Pb₂ZnI₆ (lead zinc iodide) in No. 162, fixed Pb₂CdI₆ cell by GW (G₀W₀@r2SCAN) => calculated direct band gap 3.611 eV
Sr₃Ba₃As₂PBr₃ in No. 8, +1.2% (010) biaxial strain by N12-SX => calculated direct band gap 2.115 eV
Cs2K3LiF6 in C2 by HISS => calculated direct band gap 8.308 eV
aluminum monoxycarbide in No. 115, (001) in-plane biaxial strain of +4.5%, no out-of-plane cell relaxation by LDA => calculated direct band gap 1.473 eV
CsAuC₂ (cesium gold carbide) in No. 131 by HSE06 => calculated direct band gap 2.827 eV, directionally averaged hole effective mass (harmonic mean) 0.794 m₀
Sc₃TaO₇ (scandium tantalum oxide) in No. 20 by evGW0@r2SCAN => calculated direct band gap 5.616 eV
1T-hafnium disulfide in No. 164, +1.5% (0001) biaxial strain by B3PW91 => calculated direct band gap 3.119 eV
ordered Cd₀.₈Mg₀.₂S₀.₈Se₀.₂ in No. 160, +2.4% (112̄0) biaxial strain by DSH => calculated direct band gap 2.112 eV
hexagonal diamond Si in P63/mmc, +1.5% biaxial strain in the (0001) plane, other dimensions held by CAM-B3LYP => calculated direct band gap 4.223 eV, E(ε) − E(0) 6.775 meV atom⁻¹, avg. in-plane stress (+ = tension) 3.735 GPa [observed: unstrained Si (phase not stated): smallest direct gap 3.4 eV (4.2 K, at the Γ point)]
zirconium germanate in No. 141, +1% (001) biaxial strain by DD-r2SCANH => calculated direct band gap 7.388 eV
ordered In₂Se₂.₅S₀.₅ in No. 8, uniaxial strain ∥ [010]: +2.4% by GLLB-SC => calculated direct band gap 1.275 eV
BaSrAuSb (barium strontium gold antimonide) in No. 216 by M06-2X => calculated direct band gap 3.154 eV